Task: estimate the r2SCAN ΔSCF result for a Ga atom (neighbours O at 1.84, 1.84 and 1.86 Å; H at 1.67 Å; nearest metal Ga at 3.01 Å; 1.67 Å from the defect) at interstitial H (charge -1; as H on metal; nearest metals Ga at 1.7 Å, Zn at 1.7 Å, Ga at 2.5 Å, In at 3.5 Å and In at 3.6 Å) in amorphous InGaZnO_x (In/Ga/Zn molar ratio 2/3/1) (remark: not checked against measurements; a learned potential made the glass; usually not the lowest form at this charge; includes a lasting rearrangement of the glass; without the cell's charged background, about 0.2 eV higher per unit of positive charge).
Answer: Ga 2p chemical shift in binding energy, referenced to the average of all Ga sites in the defect-free film 0.06 eV

Q: What does r2SCAN ΔSCF give for Ga on P's site in zinc-blende GaP [F-43m] (charge -2, atom: Ga with 4 Ga at 2.33 Å, part of the defect) (remark: such values missed their lab check, which had only other elements; one k-point can split like atoms by about 0.3 eV)?
A: The Ga 2p binding energy shift with respect to the pristine bulk is -2.63 eV, the initial-state contribution to the Ga 2p core-level shift relative to the perfect crystal is -2.17 eV and the final-state contribution to the Ga 2p core-level shift relative to the perfect crystal is -0.46 eV.

Task: estimate the LAK ΔSCF on r2SCAN geometries result for a Ga atom (with a share of the trapped electrons; neighbours O at 1.89, 1.89 and 2.01 Å; nearest metal Ga at 2.53 Å; 1.37 Å from the defect) at an O vacancy (charge 0; the missing O was bonded to 3 Ga; nearest metals Ga at 1.4 Å, Ga at 1.5 Å, Ga at 2.3 Å, Ga at 3.3 Å and Ga at 3.3 Å) in amorphous Ga₂O₃ (a-Ga₂O₃) (remark: not checked against measurements; a learned potential made the glass).
Answer: Ga 2p chemical shift in binding energy, referenced to the average of all Ga sites in the defect-free film -0.16 eV

Task: estimate the HSE06 ΔSCF result for a Ga atom (bonded to 3 O at 1.78 to 1.83 Å and 1 Cl at 2.26 Å; bonded to the added Cl; 6.3 Å into the amorphous InGaZnO4 from the interface) at an O vacancy with added Cl (charge +1; 6.4 Å into the amorphous InGaZnO4 from the interface) in a stack of a-SiO₂/a-InGaZnO₄ stack (model 2) (remark: atoms' shifts narrowly missed their lab check; one small model of the interface; includes a wider rearrangement of the stack).
Answer: Ga 2p BE shift vs. the same atom without the defect 0.29 eV

Q: What does LAK ΔSCF on r2SCAN geometries give for a Ga atom (neighbours O at 1.82, 1.88 and 1.89 Å; H at 1.57 Å; nearest metal Zn at 3.15 Å; 1.57 Å from the defect) at interstitial H (charge -1; as H on metal; nearest metals Ga at 1.6 Å, Zn at 2.9 Å, Zn at 3.1 Å, Ga at 3.2 Å and Zn at 3.4 Å) in amorphous Ga-Zn oxide (Ga:Zn = 1:2) (remark: not checked against measurements; a learned potential made the glass; usually not the lowest form at this charge; without the cell's charged background, about 0.2 eV higher per unit of positive charge)?
A: The Ga 2p chemical shift in binding energy, referenced to the average of all Ga sites in the defect-free film is -0.51 eV.

Task: estimate the HSE06 ΔSCF on r2SCAN geometries result for an interstitial rhodium atom (Rhᵢ) in wurtzite gallium nitride [P6₃mc, hexagonal] (charge -1, atom: Ga with 2 N at 1.87 to 1.91 Å and 1 Rh at 2.16 Å, 2.2 Å from the defect) (remark: such values missed their lab check, which had only other elements).
Answer: Ga 2p binding energy shift with respect to the pristine bulk -0.54 eV

Q: What does r2SCAN ΔSCF give for a Ga atom (neighbours O at 1.90, 1.91, 1.98 and 1.98 Å; H at 1.59 Å; nearest metal Ga at 2.89 Å; 1.59 Å from the defect) at interstitial H (charge -1; as H on metal; nearest metals Ga at 1.6 Å, Ga at 2.5 Å, Zn at 2.6 Å, Ga at 2.9 Å and Ga at 3.1 Å) in Ga-Zn-O in the amorphous phase (Ga:Zn at. ratio 2:1) (remark: not checked against measurements; a learned potential made the glass; usually not the lowest form at this charge; without the cell's charged background, about 0.2 eV higher per unit of positive charge)?
A: The Ga 2p chemical shift in binding energy, referenced to the average of all Ga sites in the defect-free film is -0.76 eV.

Q: What does HSE06 ΔSCF on r2SCAN geometries give for a Ga atom (with a share of the trapped electrons; neighbours O at 1.87, 1.94, 1.95 and 2.03 Å; nearest metal Ga at 2.47 Å; 4.9 Å from the defect) at interstitial H (charge -1; as a hydroxyl; nearest metals Ga at 2.3 Å, Zn at 2.4 Å, Ga at 2.6 Å, Ga at 3.1 Å and Zn at 3.2 Å) in Ga-Zn-O in the amorphous phase (Ga:Zn at. ratio 5:1) (remark: not checked against measurements; a learned potential made the glass; metals trap two of the electrons; without the cell's charged background, about 0.2 eV higher per unit of positive charge)?
A: The Ga 2p chemical shift in binding energy, referenced to the average of all Ga sites in the defect-free film is -1.02 eV.